{"compound": "monoclinic SnGe2SeTe2", "space_group": "Cm, no. 8", "system": "(010) surface, 8.4 Å film", "method": "HSE03", "VBM depth below vacuum [eV]": 4.66}
{"compound": "hexagonal YPt2Ga", "space_group": "P63/mmc, no. 194", "method": "BLYP", "remark": "doubtful: it includes the strain energy of another functional's geometry", "formation energy [eV per atom]": -1.05}
{"compound": "hexagonal FrCoF3", "space_group": "P63/mmc, no. 194", "method": "DFT-r2SCAN", "theoretical largest energy gap near the Fermi level [eV]": 0.751, "theoretical E_gap (HOMO-LUMO) [eV]": 0.751}
{"compound": "trigonal CoIn8", "space_group": "P31m, no. 157", "system": "neutral V_In (next to 2 Co and 8 In), 27-atom cell, In-rich", "method": "AM05", "remark": "doubtful: it includes the strain energy of another functional's geometry", "energy of formation [eV]": 1.05}
{"compound": "cubic Pd3In7", "space_group": "Im-3m, no. 229", "system": "Ni_Pd, 1 in 12", "method": "DFT-r2SCAN", "substitution energy E_sub [eV]": 0.99}
{"compound": "tetragonal ordered Hf2In0.5Ga0.5", "space_group": "P4/mcc, no. 124", "system": "neutral V_In, 24-atom cell", "method": "r2SCAN+SOC", "density of electronic states g(E) within roughly 0.4 eV on either side of the Fermi level [states/eV per atom]": 0.885}
{"compound": "monoclinic HfZr2S3Se3", "space_group": "Cm, no. 8", "system": "nanosheet, 2 layers", "method": "TASK", "theoretical minimum direct energy gap [eV]": 1.570}
{"compound": "In3Ga3P2Sb4", "space_group": "Cm", "system": "neutral P vacancy (site 1 of 2), 36-atom cell", "method": "DFT-r2SCAN", "average outward displacement of the defect's nearest neighbors [angstrom]": -0.519, "largest displacement magnitude among host-lattice atoms [angstrom]": 2.440}
{"compound": "trigonal RuAgF6", "space_group": "P-31c, no. 163", "system": "Fe_Ru, 1 in 6", "method": "DFT-PBEsol", "net μ_spin per cell [Bohr magnetons]": 18, "maximum spin magnetic moment on a single atom [Bohr magnetons]": 2.423}
{"compound": "monoclinic Ta3W2Mo", "space_group": "P2/m, no. 10", "system": "(100) surface, 11.2 Å film", "method": "DFT-PBEsol", "surface energy per unit area [J/m^2]": 3.54}
{"compound": "monoclinic Y4SnSbSeS", "space_group": "P2/m, no. 10", "method": "PET-OMat-S (machine-learned potential)", "formation energy [eV per atom]": -1.41}
{"compound": "BeHg4Te5", "space_group": "Cm", "system": "(010) surface, 4.5 Å film", "method": "DFT-r2SCAN", "surface energy per unit area [J/m^2]": 0.12}
{"compound": "rock-salt MgSe", "space_group": "Fm-3m", "system": "Bi substituting for Se, 1 in 27", "method": "DFT-HSE06", "net μ_spin per cell [Bohr magnetons]": 1, "maximum spin magnetic moment on a single atom [Bohr magnetons]": 0.320}
{"compound": "monoclinic AgCu2AuSn2", "space_group": "C2/c, no. 15", "system": "Hg_Ag, 1 in 6", "method": "vdW-DF-cx", "density of electronic states g(E) within roughly 0.4 eV on either side of the Fermi level [states/eV per atom]": 0.329}
{"compound": "tetragonal CaCu4Al8", "space_group": "I4/mmm, no. 139", "method": "DFT (LDA)", "density of electronic states g(E) within roughly 0.4 eV on either side of the Fermi level [states/eV per atom]": 0.235}
{"compound": "hexagonal GaAl2As3", "space_group": "P63mc, no. 186", "system": "(10-10) surface, 10.4 Å film", "method": "DFT (LDA)", "remark": "doubtful: it includes the strain energy of another functional's geometry", "surface energy per unit area [J/m^2]": 0.76}
{"compound": "hexagonal YAuSi", "space_group": "P63mc, no. 186", "system": "neutral V_Au, 24-atom cell", "method": "r2SCAN+D3(BJ)", "density of electronic states g(E) within roughly 0.4 eV on either side of the Fermi level [states/eV per atom]": 0.353}
{"compound": "tetragonal Fe4Pt5Ni", "space_group": "P4/mmm, no. 123", "system": "(101) surface, 10.6 Å film", "method": "HISS", "remark": "doubtful: the cells may be in different spin or electronic states, so their differences needn't come from the stated change", "magnetic moment [μB/atom]": 1.63}
{"compound": "tetragonal CaPd2Zn2", "space_group": "P4/mbm, no. 127", "system": "Pt_Pd, 1 in 12", "method": "DFT-r2SCAN", "a [angstrom]": 7.487, "unit-cell edge length c [angstrom]": 2.956, "average nearest-neighbor distance at the 12-coordinate dopant site [angstrom]": 2.865, "atomic volume change ΔΩ/Ω0 [%]": -0.089}
{"compound": "La2YSc", "space_group": "R3m", "system": "(11-20) surface, 5.3 Å film", "method": "DFT-r2SCAN", "mean nearest-neighbour distance [angstrom]": 3.343, "film thickness (nucleus to nucleus) [angstrom]": 3.716, "minimum nearest-neighbour distance [angstrom]": 3.037}
{"compound": "tetragonal Fe2TlS2", "space_group": "I4/mmm, no. 139", "system": "(100) surface, 5.4 Å film", "method": "DFT-PBEsol", "remark": "doubtful", "mean nearest-neighbour distance [angstrom]": 2.370, "film thickness (nucleus to nucleus) [angstrom]": 5.117, "minimum nearest-neighbour distance [angstrom]": 2.087}
{"compound": "CdI2-type PdTe2", "system": "Ni_Pd, 1 in 9", "method": "TM", "density of electronic states g(E) within roughly 0.4 eV on either side of the Fermi level [states/eV per atom]": 0.472}
{"compound": "monoclinic Ir4AlIn2Sn3", "space_group": "P2/m, no. 10", "method": "DFT-r2SCAN", "In–neighbour distance averaged over the 6 closest atoms [angstrom]": 2.849, "Al–neighbour distance averaged over the 6 closest atoms [angstrom]": 2.628}
{"compound": "TiCu2Sb", "space_group": "P4/mmm", "system": "neutral Ti-on-Sb antisite, 32-atom cell, from the pure elements", "method": "DFT-PBEsol", "energy of formation [eV]": 1.18}